At the SOGGA level, C10H12Cl2AgN4O2 (P-1, No. 2) (under 3 GPa) (remark: doubtful: the average over energy may be far from the value at the Fermi level itself, and can even change the other way) shows a near-Fermi-level density of states (DOS, window half-width ≈ 0.4 eV) of 0.087 states/eV per atom.
According to r2SCAN-L, HfZrTa4Mo2C6 (Pm) (+1.5% biaxial strain in the (010) plane) has a near-Fermi-level density of states (DOS, window half-width ≈ 0.4 eV) of 0.298 states/eV per atom.
At the GFN1-xTB (tight binding) level, TaSnSi6C4Ge4 (Amm2, No. 38) shows a near-Fermi-level density of states (DOS, window half-width ≈ 0.4 eV) of 0.469 states/eV per atom.
At the HSE12s level, Fe2Co7Pt3 (Cm, No. 8) (-3% equibiaxial strain in (001)) (remark: doubtful: the run may have ended in a false, metastable or unconverged electronic or spin state) shows a near-Fermi-level density of states (DOS, window half-width ≈ 0.4 eV) of 0.254 states/eV per atom, a DOS spin polarization near E_F of -21.34 % and a largest atomic spin magnetic moment of 3.527 Bohr magnetons.
At the DFT-r2SCAN level, Co9AgCu2 (P-1) (-1.5% biaxial strain in the (001) plane, other dimensions held) shows a near-Fermi-level density of states (DOS, window half-width ≈ 0.4 eV) of 0.815 states/eV per atom, a DOS spin polarization near E_F of -69.18 % and a largest atomic spin magnetic moment of 1.912 Bohr magnetons.
At the SCAN+rVV10 level, NbNi2 (P6_3/mmc, No. 194) shows a near-Fermi-level density of states (DOS, window half-width ≈ 0.4 eV) of 1.285 states/eV per atom.
According to r2SCAN+D3(BJ), ordered TiS0.8Se1.2 (C2/m, No. 12) (ordered C2/m structure with 53% unlike-atom pairs) has a near-Fermi-level density of states (DOS, window half-width ≈ 0.4 eV) of 0.250 states/eV per atom.
At the DFT-r2SCAN level, Zn2SbTi3O8 (R-3m, No. 166) (-1% equibiaxial strain in (10-10)) shows a near-Fermi-level density of states (DOS, window half-width ≈ 0.4 eV) of 0.358 states/eV per atom, a strain-induced change in total energy of 2.028 meV/atom and an avg. in-plane stress (+ = tension) of -2.806 GPa.
At the DFT-PBEsol level, RuFe2AlC (P4/mmm, No. 123) (all spins aligned parallel) shows a near-Fermi-level density of states (DOS, window half-width ≈ 0.4 eV) of 0.851 states/eV per atom, a DOS spin polarization near E_F of -41.89 % and a largest atomic spin magnetic moment of 1.444 Bohr magnetons.
At the OFR2 level, HfPtGe (Pnma, No. 62) (constrained to the WPtGe lattice) shows a near-Fermi-level density of states (DOS, window half-width ≈ 0.4 eV) of 0.313 states/eV per atom.
At the rev-vdW-DF2 level, Au7Pd2In2 (C2/m, No. 12) shows a near-Fermi-level density of states (DOS, window half-width ≈ 0.4 eV) of 0.395 states/eV per atom.
At the DFT-r2SCAN level, CaNi3CuB (P6/mmm, No. 191) shows a near-Fermi-level density of states (DOS, window half-width ≈ 0.4 eV) of 0.358 states/eV per atom.
At the r2SCAN+rVV10 level, NiPtCu12 (P-1) shows a near-Fermi-level density of states (DOS, window half-width ≈ 0.4 eV) of 0.404 states/eV per atom.
At the DFT-PBEsol level, NbWFe2Co8 (P-4m2, No. 115) (+2.25% equibiaxial strain in (100)) shows a near-Fermi-level density of states (DOS, window half-width ≈ 0.4 eV) of 1.318 states/eV per atom, a DOS spin polarization near E_F of -50.63 %, a largest atomic spin magnetic moment of 2.666 Bohr magnetons, a strain-induced change in total energy of 14.21 meV/atom and an avg. in-plane stress (+ = tension) of 8.578 GPa.
According to r2SCAN+D3(BJ), C26H12Br4FeO2S12 (C2/c, No. 15) has a near-Fermi-level density of states (DOS, window half-width ≈ 0.4 eV) of 0.091 states/eV per atom, a DOS spin polarization near E_F of -26.92 % and a largest atomic spin magnetic moment of 3.843 Bohr magnetons.
According to DFT-HSE06, Mo2AuSe4 (Fd-3m, No. 227) (remark: not the ground state) has a near-Fermi-level density of states (DOS, window half-width ≈ 0.4 eV) of 0.323 states/eV per atom, a DOS spin polarization near E_F of 89.73 % and a largest atomic spin magnetic moment of 2.308 Bohr magnetons.
According to LDA (VWN), MnAu5Al (P4/mmm, No. 123) has a near-Fermi-level density of states (DOS, window half-width ≈ 0.4 eV) of 0.399 states/eV per atom and a largest atomic spin magnetic moment of 4.106 Bohr magnetons.
According to mBEEF, MoRuSi (Pnma, No. 62) has a near-Fermi-level density of states (DOS, window half-width ≈ 0.4 eV) of 0.719 states/eV per atom.
According to mBEEF, MoPdS4 (P2_1/c, No. 14) has a near-Fermi-level density of states (DOS, window half-width ≈ 0.4 eV) of 0.540 states/eV per atom.
According to DFT-PBEsol, Ti5Al11 (P4mm) (+3.6% uniaxial strain along [110], other dimensions held) has a near-Fermi-level density of states (DOS, window half-width ≈ 0.4 eV) of 0.498 states/eV per atom, a strain-induced change in total energy of 13.01 meV/atom and a uniaxial stress σ (positive in tension) of 7.293 GPa.
At the r2SCAN+SOC level, IrPb (Cmcm, No. 63) shows a near-Fermi-level density of states (DOS, window half-width ≈ 0.4 eV) of 0.606 states/eV per atom.
At the optB86b-vdW level, AgAuCu4 (C2/m, No. 12) shows a near-Fermi-level density of states (DOS, window half-width ≈ 0.4 eV) of 0.281 states/eV per atom.
According to DFT (LDA), Ru2VO6 (P-42_1m, No. 113) has a near-Fermi-level density of states (DOS, window half-width ≈ 0.4 eV) of 0.515 states/eV per atom.
According to TPSS, Ti2NbSnS8 (P2/m, No. 10) (constrained to the Hf2NbSnS8 lattice) has a near-Fermi-level density of states (DOS, window half-width ≈ 0.4 eV) of 0.363 states/eV per atom.